First-principles data

Fe4Pd15Sn (P4/mmm) | r2SCAN | magnetic moment: 0.00 μ_B/atom